HISS gives the (001) surface of PdAg2 (space group Pnma, no. 62) (9.1 Å thick film) (remark: doubtful: it includes the strain energy of another functional's geometry) a surface energy of 0.98 J/m². vdW-DF2 gives the (110) surface of Zr5MoRh4 (space group P4/mmm, no. 123) (9.3 Å thick film) a work function of 3.70 eV. PBEsol+DMFT gives TaV2Si6 (space group C222) a largest lasting moment of a d shell in the paramagnet of 0.214 μB, a largest instantaneous moment of a d shell of 1.839 μB and a mass enhancement of the quasiparticles of 1.163. GGA-PBEsol predicts that an antimony atom occupying a tellurium lattice site in K3TaSeTe3 (space group R3m, no. 160) (site fraction 1/12) has a net spin moment of the cell of 1 μB and a largest spin moment on one atom of 0.254 μB.